{"compound": "orthorhombic AgInSTe", "space_group": "I212121", "system": "uniaxial strain ∥ [010]: -2.25%, transverse dimensions constant", "method": "PBE+D3", "energy relative to the unstrained cell [meV/atom]": 3.193, "uniaxial stress, positive in tension [GPa]": -1.627}
{"compound": "hexagonal Ag3Sb", "space_group": "P-6m2", "system": "under biaxial strain of +1% in the (0001) plane", "method": "PBEsol", "energy relative to the unstrained cell [meV/atom]": 1.204, "mean in-plane stress, positive in tension [GPa]": 1.083}
{"compound": "orthorhombic HfO8Ti3", "space_group": "Immm", "system": "-1% uniaxial strain parallel to [010]", "method": "MACE-MPA-0+D3(BJ) (machine-learned potential)", "energy relative to the unstrained cell [meV/atom]": 1.384, "uniaxial stress, positive in tension [GPa]": -4.066}
{"compound": "TiTaAl6", "space_group": "Cmmm", "system": "-1.5% biaxial strain in the (010) plane", "method": "EAM (force field)", "energy relative to the unstrained cell [meV/atom]": 1.777, "mean in-plane stress, positive in tension [GPa]": -1.149}
{"compound": "tetragonal O3W", "space_group": "P-421m", "system": "+0.5% uniaxial strain parallel to [110]", "method": "PBEsol", "energy relative to the unstrained cell [meV/atom]": 0.180, "uniaxial stress, positive in tension [GPa]": 0.847}
{"compound": "GePbCSn", "space_group": "P3m1", "system": "-1.5% biaxial strain in the (0001) plane", "method": "RPBE", "energy relative to the unstrained cell [meV/atom]": 4.189, "mean in-plane stress, positive in tension [GPa]": -1.636}
{"compound": "Mo2S3Te", "system": "atomically thin sheet, in-plane εxx = εyy = +1.5%", "method": "SevenNet-0 (machine-learned potential)", "energy relative to the unstrained cell [meV/atom]": 5.641, "mean in-plane stress, positive in tension [N/m]": 1.900}
{"compound": "monoclinic BaO6Sn3Sr2", "space_group": "C2", "system": "under biaxial strain of -3.6% in the (001) plane", "method": "LDA", "energy relative to the unstrained cell [meV/atom]": 15.96, "mean in-plane stress, positive in tension [GPa]": -5.050}
{"compound": "rhombohedral InO4ScZn", "space_group": "R3m", "system": "under biaxial strain of +1.5% in the (0001) plane", "method": "rev-vdW-DF2", "energy relative to the unstrained cell [meV/atom]": 5.185, "mean in-plane stress, positive in tension [GPa]": 4.242}
{"compound": "Ga4P2AsSb", "space_group": "Pmm2", "system": "+2% biaxial strain in the (100) plane, other dimensions held", "method": "PBE", "energy relative to the unstrained cell [meV/atom]": 7.860, "mean in-plane stress, positive in tension [GPa]": 2.666}
{"compound": "SnZrF6", "system": "sheet, +0.5% biaxial strain in its plane", "method": "PET-OMat-S+D3(BJ) (machine-learned potential)", "energy relative to the unstrained cell [meV/atom]": 0.253, "mean in-plane stress, positive in tension [N/m]": 0.306}
{"compound": "Pb3Zr2TiO9", "space_group": "Pm", "system": "+1.6% biaxial strain in the (010) plane", "method": "PBE", "energy relative to the unstrained cell [meV/atom]": 3.514, "mean in-plane stress, positive in tension [GPa]": 2.314}
{"compound": "rhombohedral Li2NbO6Ta", "space_group": "R-3", "system": "under biaxial strain of -1.2% in the (0001) plane", "method": "PBEsol", "energy relative to the unstrained cell [meV/atom]": 2.709, "mean in-plane stress, positive in tension [GPa]": -3.047}
{"compound": "tetragonal O6PbRu2Sr", "space_group": "I-42m", "system": "(001)-plane biaxial strain: +1%, cell clamped out of plane", "method": "MACE-MPA-0 (machine-learned potential)", "energy relative to the unstrained cell [meV/atom]": 2.506, "mean in-plane stress, positive in tension [GPa]": 3.088}
{"compound": "rock-salt InN", "space_group": "Fm-3m", "system": "+1.6% uniaxial strain along [001], other dimensions held", "method": "PBE", "energy relative to the unstrained cell [meV/atom]": 2.264, "uniaxial stress, positive in tension [GPa]": 3.636}
{"compound": "orthorhombic AsPTa2", "space_group": "Imm2", "system": "+3% uniaxial strain parallel to [010]", "method": "MACE-MPA-0 (machine-learned potential)", "energy relative to the unstrained cell [meV/atom]": 12.12, "uniaxial stress, positive in tension [GPa]": 7.918}